At the vdW-DF3-opt1 level, the (1 0 0) surface plane of CoNi2Si5V (Imm2, orthorhombic) (7.6 Å thin film) shows a DOS within ~0.2 eV of EF of 0.374 states/eV per atom.
At the PBEsol level, Ag2Au3In2 (C2/m, monoclinic) shows a DOS within ~0.2 eV of EF of 0.273 states/eV per atom.